H-covered Si(001)-2×1, band of the antisymmetric B-H stretch of BH2 bonded to two Ge (one mode per cell) at the reacting site after the step BH3(g) + H* → BH2* + H2(g) (at a surface Ge atom next to Ge), 2.4 nm² cell; rev-vdW-DF2 (remark: not checked against measurements; the product may have lower forms); absolute IR intensity A per cell (E-field perpendicular to the surface) 0.0 km/mol
α-cristobalite SiO2(101) with 4.9 single silanols per nm², band of the Mo-Cl stretch of Cl bonded to Mo (one mode per cell) at the reacting site after the step O-MoCl4* + H2O + H2O → O-MoCl3(OH)* + HCl + H2O (earlier: MoCl5 binds at O-H and loses Cl as HCl), 1.6 nm² cell; r²SCAN+rVV10 (remark: not checked against measurements; the product may have lower forms; less sure, as it couples to atoms that were held); absolute IR intensity A per cell (E-field perpendicular to the surface) 15 km/mol
β-Si3N4(0001) with 6.0 NH2 and 6.0 NH per nm², band of the N-H stretch of hydrogen-bonded NH bonded to two Si (2 modes per cell) at the reacting site after the step N-H* + SiMe2(NMe2)2 → N-SiMe2(NMe2)* + HNMe2, 1.5 nm² cell; rev-vdW-DF2 (remark: not checked against measurements; the product may have lower forms); absolute IR intensity A per cell (E-field perpendicular to the surface) 58 km/mol
amorphous Al2O3 with 7.2 OH per nm², band of the rock of CH3 bonded to Si (the higher in wavenumber of 2 such; 3 modes per cell) at the reacting site after the step O-H* + SiMe3(NMe2) → O-SiMe3* + HNMe2, 1.1 nm² cell; r²SCAN+rVV10 (remark: not checked against measurements; one small patch, and a learned potential made the glass; the product may have lower forms); absolute IR intensity A per cell (E-field perpendicular to the surface) 67 km/mol